DFT results

We ran DFT-PBEsol on a neutral Ni vacancy (V_Ni) in Co₆PtNi₂Al₃ in C2/m, #12 (24-atom cell) and found that its mean outward shift of the defect site's first shell of neighbours is -0.008 Å and its largest shift of a host atom is 0.111 Å.
We ran DFT (LDA) on Ni₆In₂SnSb in P6̄m2, #187 and found that its density of states within about 0.2 eV of the Fermi level is 0.595 states/eV per atom.
We ran DFT-HSE06 on Br incorporated on the Cl sublattice (Br_Cl) in K₄H₃Cl in Cmmm, #65 (1 in 8) and found that its lattice constant a is 8.378 Å, its lattice constant b is 11.84 Å, its lattice constant c is 4.176 Å, its mean distance from the doped site to its 6 nearest neighbours is 3.141 Å and its change in volume per atom is 0.752 %.
When a (110)-oriented surface of FeCo₄Al₃ in P4/mmm, #123 (8.0 Å film) is calculated with DFT-PBEsol, the mean distance to the nearest neighbour is 2.392 Å, the distance between the film's outermost nuclei is 6.243 Å and the shortest distance between two atoms is 2.323 Å.
We ran DFT-r2SCAN on a neutral Zr vacancy (14-fold site) in Zr6MnIn2 in P-62m (27-atom cell) and found that its largest shift of a host atom is 0.365 Å.
We ran DFT-PBEsol on NiAgCuAl₄ in Pm, #6 and found that its density of states within about 0.4 eV of the Fermi level is 0.359 states/eV per atom and its energy of mixing from Ag2CuAl4 and Ni2CuAl4 in the R3m structure is 30.64 meV/atom.
When a neutral O vacancy in BaRuPtO6 in P312 (27-atom cell) is calculated with PBEsol+DMFT, the largest lasting moment of a d shell in the paramagnet is 2.049 μB and the largest instantaneous moment of a d shell is 2.471 μB.
We ran DFT-PBEsol on neutral H at an interstitial site (Hᵢ) in ScAlN₂ in P2/m, #10 (24-atom cell, from the pure elements) and found that its formation energy is 1.76 eV.
We ran DFT-PBEsol on a neutral La vacancy (V_La) in LaScAl₂ in Fm3̄m, #225 (32-atom cell, from the pure elements) and found that its formation energy is 1.10 eV.
We ran PET-OMat-S (machine-learned potential) on Nb incorporated on the Mo sublattice (Nb_Mo) in Sn₂Mo₂S₇Te in Cm, #8 (1 in 6) and found that its substitution energy is -0.80 eV.
When a (112̄0)-oriented surface of MgTi₂C in R3̄m, #166 (9.2 Å film) is calculated with DFT-r2SCAN, the surface energy is 2.25 J/m².
We ran DFT-r2SCAN on V₃N₂ in R3̄c, #167 and found that its volume is 9.7 Å³ per atom.
When Ni3Bi2Se2 in C2/m is calculated with TM, the density of states within about 0.4 eV of the Fermi level is 0.359 states/eV per atom.
When MnAu₆Cd₂ in C2/m, #12 is calculated with DFT-HSE06 (remark: not the ground state), the net magnetic moment is 0.51 μB per atom.
We ran DFT-PBEsol on a neutral Mn self-interstitial (Mnᵢ) in Cs₂MnCl₄ in C2/m, #12 (28-atom cell) (remark: doubtful: the moment doesn't fit the electron count, so bands are partly filled on this k-mesh) and found that its net spin moment of the cell is 3.392 μB and its largest spin moment on one atom is 4.301 μB.
When a neutral Ge-on-Sn antisite (Ge_Sn) (site 1 of 2) in SnGe₅ in P3m1, #156 (48-atom cell) is calculated with DFT-HSE06, the calculated gap between filled and empty levels is 0.122 eV.
We ran M08-HX on O incorporated on the N sublattice (O_N) (next to 2 Fe) in Ac₂FeN₃ in Immm, #71 (1 in 18) (remark: doubtful) and found that its net spin moment of the cell is 0.000 μB and its largest spin moment on one atom is 3.204 μB.
We ran PET-MAD-S 1.6 (machine-learned potential) on Ga5Al2N5P2 in Cm and found that its shear modulus (Hill average) is 84.65 GPa, its Young's modulus (Hill average) is 213.2 GPa, its Poisson's ratio (Hill average) is 0.260, its Vickers hardness (empirical estimate) is 12.78 GPa, its longitudinal speed of sound in a polycrystal is 7.387 km/s and its transverse speed of sound in a polycrystal is 4.210 km/s.
We ran DFT-HSE06 on SrZn₃ in R3̄m, #166 (remark: doubtful: it includes the strain energy of another functional's geometry) and found that its formation energy is -0.19 eV per atom.
We ran DFT-HSE06 on a neutral Cd vacancy (site 1 of 3) in PbCd3S4 in Pm (32-atom cell, from the pure elements) and found that its formation energy is 3.45 eV.
We ran DFT-PBEsol on a neutral Ba vacancy (V_Ba) in Ba₄ScNb₃O₁₂ in Im3̄m, #229 (40-atom cell, from the pure elements) and found that its formation energy is 3.33 eV.
We ran DFT (LDA) on P incorporated on the O sublattice (P_O) (site 2 of 4) in monazite-type LaVO₄ (1 in 16) (remark: doubtful: it includes the strain energy of another functional's geometry) and found that its substitution energy is 6.81 eV.
When a (100) surface slab of PdZrAs₂ (about 8 Å thick (on the ordered crystal's own axes), with Zn for the outermost Pd) is calculated with DFT-HSE06, the density of states within about 0.2 eV of the Fermi level is 0.387 states/eV per atom.
When LaNiBi in F4̄3m, #216 is calculated with PET-OMat-S (machine-learned potential), the formation energy is -0.67 eV per atom.
When Hf₃PtS₄Te₄ in P2/m, #10 is calculated with r2SCAN+SOC, the density of states within about 0.4 eV of the Fermi level is 0.265 states/eV per atom.
When the (001) surface of In2PSb in P21/m (10.8 Å film) is calculated with DFT-r2SCAN, the work function is 4.14 eV.
We ran DFT-PBEsol on Ca₃Bi₃As₂PSeS₂ in P1, #1 and found that its volume is 25.1 Å³ per atom.
We ran DFT-PBEsol on a neutral Pt-on-Ru antisite (Pt_Ru) (next to 5 Pt and 7 Ru) in Ru₅Pt₃ in Cmm2, #35 (32-atom cell, Ru-rich) and found that its formation energy is -0.23 eV.
We ran DFT (LDA) on Na₃TaTe₄ in R3m, #160 and found that its calculated band gap is 0.77 eV.
When the (100) surface of AuCu3 in I4/mmm (7.4 Å film) is calculated with DFT-HSE06 (remark: doubtful), the density of states within about 0.2 eV of the Fermi level is 0.222 states/eV per atom.
We ran DFT-r2SCAN on a (110)-oriented surface of NaCl-type RuH (7.0 Å film) and found that its distance between the film's outermost nuclei is 5.645 Å and its shortest distance between two atoms is 1.888 Å.
When a (110)-oriented surface of La₂H₅ in I4₁/amd, #141 (7.8 Å film) is calculated with DFT-PBEsol, the density of states within about 0.2 eV of the Fermi level is 0.284 states/eV per atom.